First-principles data

| crystal | space group | system | theory | result |
|---|---|---|---|---|
| HfV2InC | P4/mmm | - | r2SCAN+SOC | average DOS within approximately ±0.4 eV of the Fermi level 0.787 states/eV per atom |
| CrTiAs2 | P-3m1 | - | HSE06 | average DOS within approximately ±0.4 eV of the Fermi level 0.402 states/eV per atom; max. atomic spin moment ms 3.336 μB |
| Ru2ZrGe | P4/mmm | - | LDA | average DOS within approximately ±0.4 eV of the Fermi level 0.245 states/eV per atom |
| TiWRhGa | Imm2 | - | LDA | average DOS within approximately ±0.4 eV of the Fermi level 1.227 states/eV per atom |
| monoclinic Sc2MoAlGa2 | C2/m | - | optB86b-vdW | average DOS within approximately ±0.4 eV of the Fermi level 0.716 states/eV per atom |
| monoclinic Sc4Zr3TiIn4 | C2/m | - | PBEsol | average DOS within approximately ±0.4 eV of the Fermi level 1.140 states/eV per atom; spin polarization near the Fermi level 5.21 %; Hill shear modulus 45.57 GPa; Hill-averaged Young's modulus 116.6 GPa; Γ-point frequency of the computational cell's topmost phonon branch 239.5 cm^-1; max. atomic spin moment ms 1.169 μB |
| trigonal Nb2Mo2SSe7 | P3m1 | - | rev-vdW-DF2 | average DOS within approximately ±0.4 eV of the Fermi level 0.407 states/eV per atom |
| monoclinic CaLa3Pd2Zn4 | C2 | - | HISS | average DOS within approximately ±0.4 eV of the Fermi level 0.503 states/eV per atom; mixing enthalpy with respect to Immm Ca2PdZn2 and Immm La2PdZn2 5.290 meV per atom |
| orthorhombic Ir6Cd3AlGa2 | Cmmm | - | rev-vdW-DF2 | average DOS within approximately ±0.4 eV of the Fermi level 0.449 states/eV per atom |
| orthorhombic WTiMo2Te8 | Pmm2 | under 2 GPa | LDA | average DOS within approximately ±0.4 eV of the Fermi level 0.447 states/eV per atom |
| tetragonal CaLa3Fe4C4 | I4mm | - | PBEsol | average DOS within approximately ±0.4 eV of the Fermi level 0.941 states/eV per atom; Hill shear modulus 28.99 GPa; Hill-averaged Young's modulus 76.73 GPa; Γ-point frequency of the computational cell's topmost phonon branch 582.5 cm^-1; mixing enthalpy with respect to P4/nmm CaFeC and P4/nmm LaFeC 9.231 meV per atom; Poisson's ratio (Voigt–Reuss–Hill average) 0.323 |
| orthorhombic Hf3Rh6Zn2Ga | Immm | - | LDA | average DOS within approximately ±0.4 eV of the Fermi level 0.472 states/eV per atom |